DFT results

crystal	symmetry	case	functional	remark	result
Ga2S5Zn2	P-3m1	-	PET-OMAD-S+D3(BJ) (machine-learned potential)	-	ΔEf -0.7 eV per atom
Cu3Se2	R32	at the lattice parameters of Pd3Se2	LAK	-	N(E) within ~0.2 eV of EF 1.003 states/eV per atom
L12 PtAu3	Pm-3m	-	BEEF-vdW	-	atomic volume 18 Å³/atom
C5Mo2TaW2	P3m1	-	hybrid DFT (HSE06)	-	N(E) within ~0.2 eV of EF 0.213 states/eV per atom
GeSb2Se4	R-3m	-0.75% [0001] uniaxial strain	hybrid DFT (HSE06)	-	calculated energy gap 0.4 eV
Cl2CuK	I-42d	biaxially strained by +1.5% in the (001) plane	HSE06+BSE	-	binding energy Eb of the lowest-energy direct exciton 0.703 eV; lowest bright exciton energy 2.279 eV
LaLuNb2O8	I-4	-	DFT (r2SCAN)	-	atomic volume 13 Å³/atom
Rh5W3	Amm2	-	PET-OMat-S (machine-learned potential)	without LO-TO splitting	highest optical phonon frequency at Γ 243 cm-1
S7SeSn2Ta2	P3m1	+1.5% strain along the [11-20] axis, no transverse cell relaxation	HSE06+D3(BJ)	-	N(E) within ~0.4 eV of EF 0.243 states/eV per atom; energy difference ΔE with respect to the unstrained lattice 2.231 meV per atom; uniaxial stress (tension positive) 2.281 GPa
Co7Mn	Fm-3m	-	hybrid DFT (HSE06)	-	atomic volume 12 Å³/atom
AlNiP	P-6m2	on the lattice of MgNiP	GAM	without LO-TO splitting	highest optical phonon frequency at Γ 387 cm-1
AuNi2Sn	P4/mmm	-	N12	-	N(E) within ~0.2 eV of EF 0.538 states/eV per atom; average band velocity magnitude at EF 4.105 10⁵ m/s; direction-averaged ωp 4.584 eV; free-carrier plasma energy in the ab plane 4.888 eV; c-axis unscreened plasma energy 3.904 eV; directionally averaged resistivity–mean free path product 11.94 10⁻¹⁶ Ω m²